Crystal & Space group & System & Theory & Remark & E$_{form}$ [eV] \\
\hline
orthorhombic PbPdO$_{2}$ & Imma & neutral O vacancy, pure-element reservoirs, 32-atom supercell & DFT-HSE06 & doubtful: it includes the strain energy of another functional's geometry & 2.84 \\
monoclinic InGa$_{4}$AlSb$_{6}$ & P2 & neutral In on the Ga site (site 2 of 2), pure-element reservoirs, 24-atom supercell & DFT (LDA) & doubtful: it includes the strain energy of another functional's geometry & 0.03 \\
rhombohedral Ga$_{4}$Al$_{4}$PAs$_{7}$ & R3 & neutral As vacancy (site 1 of 3), pure-element reservoirs, 32-atom supercell & DFT-r2SCAN & - & 2.76 \\
rhombohedral Sc$_{2}$Ir$_{3}$Sn$_{2}$ & R3m & neutral Sc on the Sn site (7-fold site), pure-element reservoirs, 28-atom supercell & DFT-PBEsol & - & -0.52 \\
MgCrO4 & C2/m & neutral Mg vacancy (site 2 of 2), 24-atom cell, from the pure elements & SCAN & doubtful: it includes the strain energy of another functional's geometry & 9.82 \\
tetragonal LaRhSiN & P4/nmm & neutral La vacancy, pure-element reservoirs, 32-atom supercell & r²SCAN+D3(BJ)-ATM & - & 4.80 \\
monoclinic Li$_{5}$NbO$_{5}$ & C2/c & neutral Li vacancy (site 1 of 3), pure-element reservoirs, 44-atom supercell & DFT-r2SCAN & - & 4.84 \\
cubic CoS$_{2}$ & Pa$\bar{3}$ & neutral S vacancy, 24-atom supercell, Co-rich conditions & DFT (LDA) & doubtful: it includes the strain energy of another functional's geometry & 1.62 \\
Cs2HfF4Cl2 & C2/m & neutral Cl vacancy, 36-atom cell, from the pure elements & TM & doubtful: it includes the strain energy of another functional's geometry & 4.58 \\
orthorhombic Sc$_{3}$Ni$_{4}$Ge$_{4}$ & Immm & neutral Ni on the Ge site (9-fold site), pure-element reservoirs, 33-atom supercell & mBEEF & doubtful: it includes the strain energy of another functional's geometry & 1.49 \\
tetragonal MgAg$_{2}$AsS$_{4}$ & I$\bar{4}$ & neutral Mg vacancy, pure-element reservoirs, 32-atom supercell & DFT-r2SCAN & - & 2.53 \\
cubic MgScPdNi & F$\bar{4}$3m & neutral Ni vacancy, pure-element reservoirs, 32-atom supercell & DFT-HSE06 & doubtful: it includes the strain energy of another functional's geometry & 0.71 \\
tetragonal CdZn$_{2}$SSe$_{2}$ & I$\bar{4}$m2 & neutral Se vacancy, pure-element reservoirs, 30-atom supercell & MACE-MPA-0+D3(BJ) (machine-learned potential) & - & 2.73 \\
cubic MnPdCu$_{4}$ & F$\bar{4}$3m & neutral Cu vacancy, pure-element reservoirs, 24-atom supercell & DFT (LDA) & doubtful: it includes the strain energy of another functional's geometry & 1.15 \\
La2NiCdSb4 & P-4m2, tetragonal & neutral antisite nickel on the cadmium sublattice (Ni_{Cd}), 32-site supercell, all Δμ = 0 relative to the elemental phases & MACE-MPA-0 (machine-learned potential) & - & -0.46 \\
trigonal CoAg$_{3}$C$_{6}$N$_{6}$ & P$\bar{3}$1m & neutral N on the C site, pure-element reservoirs, 32-atom supercell & DFT-PBEsol & - & 0.49 \\